Computed values

compound	symmetry	case	functional	remark	E_surf [J/m^2]
ZnIr2S4	Pnma, No. 62	(101) surface plane, same orientation, cut at a different position	r²SCAN	-	0.9
Zr3Ru4Bi	P4/mmm, No. 123	(112) surface plane	r²SCAN+rVV10	-	1.8
Sc3AsS3	I4_132, No. 214	(100) surface plane	r²SCAN	-	0.6
CsRbPtGe2	P-1, No. 2	(010) surface plane	r²SCAN+rVV10	-	0.3
WIr6	P6_3/m, No. 176	(0001) surface plane	r²SCAN	-	2.6
CsLaTi2O6	Pm-3m, No. 221	(110) surface plane	r²SCAN+rVV10	-	1.1
Sc2Hf2Hg2InB8	P3m1, No. 156	(0001) surface plane	r²SCAN	-	0.2
Ga2TeSe	R3m, No. 160	(01-18) surface plane	r²SCAN+rVV10	may be polar	0.5
MnFe2Co	I4/mmm, No. 139	(101) surface plane	r²SCAN	-	2.5
Mg15Te4Se11	P3m1, No. 156	(11-22) surface plane	r²SCAN	-	0.5
CuTcO4	P3_121, No. 152	(10-10) surface plane	r²SCAN+U	perhaps lowered by a distortion	0.2
BiHgO2Cl	C2/m, No. 12	(20-1) surface plane	r²SCAN+D4	-	0.4
ScAlSF4	P4/mmm, No. 123	(112) surface plane	r²SCAN	-	0.8
V5S8	C2/m, No. 12	(001) surface plane	r²SCAN	-	0.4
In3GaO6	R-3, No. 148	(21-31) surface plane	r²SCAN	may be polar	1.2
cubic perovskite KTaO3	-	(211) surface plane	r²SCAN	may be polar	2.4